compound	case	method	remark	infrared intensity (per cell, field normal to the surface) [km/mol]
α-cristobalite SiO2(101) slab bearing 4.9 single silanols (≡Si-OH) per square nanometer of surface	band of the Mo-Cl stretch of Cl bonded to Mo (mixed with the skeletal bend at Mo bonded to three Cl and two O; one mode per cell) at the reacting site after the step O-MoCl4* + H2O → O-MoCl3(OH)* + HCl (earlier: MoCl5 binds at O-H and loses Cl as HCl), 1.6 nm² surface cell	r2SCAN+rVV10	not checked against measurements; the product may have lower forms; less sure, as it couples to atoms that were held	44
otherwise H-covered Si(001)-2×1	band of the twist of SiH2 bonded to C and Ge (mixed with the rock of CH3 bonded to Si; one mode per cell) at the reacting site after the step SiH3CH3(g) → SiH2CH3* + H* (at the two atoms of one dimer (bare Ge and bare Ge)), 2.4 nm² cell	rev-vdW-DF2	not checked against measurements; the product may have lower forms	0.0
β-Si3N4(0001) with 6.0 NH2 and 6.0 NH per nm²	band of the scissor of NH2 bonded to two Si (one mode per cell) at the reacting site before the step N-MoCl4* + NH3 → N-MoCl3(NH2)* + HCl (earlier: MoCl5 binds at N-H and loses Cl as HCl; one surface proton had also moved), 1.5 nm² cell	r2SCAN+rVV10	not checked against measurements	24